Crystal, System, Method, Remark, "ΔEB(O 1s, initial state) with respect to the pristine-film O average [eV]", Initial-state oxygen 1s core-electron binding energy minus that of the same atom without the defect [eV]
reduced-density amorphous InGaZnO₄ (ρ = 5.24 g cm⁻³), "O atom (bonded to 2 Ga and 1 Zn; to 2 Ga and 2 Zn without the defect; 2.93 Å from the defect) at interstitial H (charge +1; as a hydroxyl; nearest metals Zn at 2.6 Å, Zn at 2.6 Å, In at 2.8 Å, In at 2.9 Å and Ga at 3.2 Å)", r2SCAN, "not checked against measurements; a learned potential made the glass; without the cell's charged background, about 0.2 eV higher per unit of positive charge; with the core hole its sign may differ", 0.39, -0.28